DFT results

With VASP (PBEsol with hybrid band edges), we obtain for GaSe grown in a hydrogen ambient (10^0 bar, 900 °C, anion share 1) with Zn at a doping level of 10^19 cm⁻³ (remark: in holes, at the solubility limit) a log10 doping limit (cm⁻³) of 15.69.